DFT results

metal-to-metal interface of fcc Cu(111) with an interfacial H dose of 3 × 10¹⁴ at/cm², listed from the bottom up, close-packed rows parallel, the two leads aligned; DFT-r2SCAN (remark: an idealized interface); mean Bader net charge q of the H atoms in the interfacial layer: -0.28 e; closest H-Cu approach: 1.82 angstrom
(111)-oriented CoSi₂–H–CoSi₂ sandwich with Si-terminated CaF2-structure leads and 8.2 interlayer atoms per nm², listed from the bottom up, close-packed rows parallel, the two leads aligned; DFT-r2SCAN (remark: an idealized interface); mean Bader net charge q of the H atoms in the interfacial layer: -0.44 e; closest H-Si approach: 1.64 angstrom; closest H-Co approach: 1.59 angstrom
metal-to-metal interface of fcc Rh(111) with an interfacial H dose of 7.1 × 10¹⁴ at/cm², listed from the bottom up, close-packed rows parallel, the two leads aligned; DFT-r2SCAN (remark: an idealized interface); mean Bader net charge q of the H atoms in the interfacial layer: -0.10 e; closest H-Rh approach: 1.93 angstrom